DFT results

CsNbSBr4 [C2] by rev-vdW-DF2 -> average volume per atom 32.3 A^3/atom
trigonal RbAlGeO4 (10-10) [No. 159] by r²SCAN (remark: may be polar) -> surface energy σ 1.49 J m⁻²
cubic TiMo3N3 [No. 221] by r²SCAN (remark: the magnetic order is undecided) -> magnetic moment per atom 0.00 Bohr magnetons per atom
triclinic Y2Zr5O13 [No. 1] by r²SCAN -> compression modulus 212 GPa
wurtzite AlN [P63mc] by r2SCAN+rVV10 -> compression modulus 212 GPa; vs experiment: bulk modulus = 201 GPa (ceramic, hot pressed, 1% porosity)
monoclinic Er9Zr2Co2Ni6Bi11 [No. 5] by optB88-vdW -> ΔHf -0.65 eV atom⁻¹
hexagonal LiY8Cu3P4O8 [No. 186] by HSE -> computed band gap in the presence of spin-orbit coupling 1.21 eV
tetragonal Ag4PbMg13In2Te20 (301) [No. 82] by r2SCAN+rVV10 (remark: may be polar) -> surface energy σ 0.54 J m⁻²
monoclinic Hf2GaAl [No. 14] by r²SCAN -> magnetic moment per atom 0.00 Bohr magnetons per atom
hexagonal BiCl3 [No. 194] by HSE -> computed electronic band gap 4.12 eV
Ac2Ti3O9 [P-3m1] by r²SCAN (remark: with spin-orbit coupling) -> energy relative to competing phases 41 meV atom⁻¹
La7Cu16SnO32 [P1] by HSE (remark: the magnetic order is undecided) -> maximum local magnetic moment 0.71 Bohr magnetons, volume magnetization μ0M 0.16 T, energy of the lowest non-ferromagnetic order relative to the ferromagnetic state -1 meV per magnetic atom